At the PET-OMat-S (machine-learned potential) level, La4Cu4As3P (Imm2) shows a formation energy of -0.96 eV/atom.
According to r2SCAN, Cs2Rb2AgAuP2 (C2, No. 5) has a formation energy of -0.49 eV/atom.
According to r2SCAN+D3(BJ), CdGa2GeO6 (C2/c, No. 15) (remark: doubtful: it includes the strain energy of another functional's geometry) has a formation energy of -1.83 eV/atom.
At the vdW-DF3-opt1 level, MgZr (P4/nmm, No. 129) (remark: doubtful: it includes the strain energy of another functional's geometry) shows a formation energy of -0.02 eV/atom.
According to r2SCAN, C14 Laves phase LuRe2 has a formation energy of -0.35 eV/atom.
According to MACE-MPA-0 (machine-learned potential), Li3Ag2O4 (C2/m) has a formation energy of -1.12 eV/atom.
At the PET-OMAD-S (machine-learned potential) level, ordered Hf0.6Ti0.4N (I4/mmm, No. 139) shows a formation energy of -1.93 eV/atom.
At the HSE06 level, Pt2Ag (P21/m, No. 11) (remark: doubtful: it includes the strain energy of another functional's geometry) shows a formation energy of -0.02 eV/atom.
At the HSE06 level, Bi3InSe6 (P21/m, No. 11) shows a formation energy of -0.39 eV/atom.
At the mBEEF level, Ga5AlPNAs4 (Cm) (remark: doubtful: it includes the strain energy of another functional's geometry) shows a formation energy of -0.37 eV/atom.
According to mBEEF, Rh7Pt2 (P-31m, No. 162) (remark: doubtful: it includes the strain energy of another functional's geometry) has a formation energy of -0.01 eV/atom.
At the LDA level, MgTl2ZnF6 (P4/mmm, No. 123) shows a formation energy of -2.59 eV/atom.
According to MACE-MPA-0 (machine-learned potential), ordered GaP0.6As0.4 (Cm, No. 8) has a formation energy of -0.40 eV/atom.
At the HSE06 level, IrFe6Ru2 (Immm, No. 71) (remark: doubtful: it includes the strain energy of another functional's geometry) shows a formation energy of 0.25 eV/atom.
At the HSE06 level, CaMgCu2P2 (P-3m1, No. 164) (remark: doubtful: it includes the strain energy of another functional's geometry) shows a formation energy of -0.73 eV/atom.
At the r2SCAN+D3(BJ)-ATM level, VCu8 (I4/mmm) (remark: not the ground state; doubtful: it includes the strain energy of another functional's geometry) shows a formation energy of 0.09 eV/atom.
At the MACE-MPA-0 (machine-learned potential) level, CdAs4 (P21/c, No. 14) shows a formation energy of -0.03 eV/atom.
According to PET-OMat-S (machine-learned potential), CoPd3PtNi4 (Fmm2, No. 42) has a formation energy of 0.01 eV/atom.
At the HSE06 level, Rb4Ag2PAs (Amm2, No. 38) shows a formation energy of -0.37 eV/atom.
Experimentally, BaV2O6 (C222) has a formation enthalpy of -2282 kJ/mol (298 K). According to HSE06, BaV2O6 (C222) (remark: doubtful: it includes the strain energy of another functional's geometry) has a formation energy of -2.75 eV/atom.
According to r2SCAN+D3(BJ), a sheet of BiSF (P3m1) (1 layer) has a formation energy of -1.28 eV/atom.
According to SevenNet-l3i5 (machine-learned potential), NbCoGe (Pnma, No. 62) has a formation energy of -0.50 eV/atom.
At the LDA level, YInN2 (Pmmm, No. 47) (remark: doubtful: it includes the strain energy of another functional's geometry) shows a formation energy of -1.03 eV/atom.
At the r2SCAN level, 3R-CaGe2 shows a formation energy of -0.56 eV/atom.